Q: What does PBE0-1/3 give for HfZr3Se8 (space group R-3m) (remark: doubtful: it includes the strain energy of another functional's geometry)?
A: The excess enthalpy over a mechanical mixture of R-3m ZrSe2 and R-3m HfSe2 is 0.454 meV per atom.

Task: estimate the HSE06+D3(BJ) result for HfZrSe4 (space group P2/m).
Answer: excess enthalpy over a mechanical mixture of R-3m ZrSe2 and R-3m HfSe2 0.636 meV per atom

Q: What does DFT-LDA give for Hf3ZrSe8 (space group #166) (remark: doubtful: it includes the strain energy of another functional's geometry)?
A: The excess enthalpy over a mechanical mixture of R-3m ZrSe2 and R-3m HfSe2 is 0.239 meV per atom.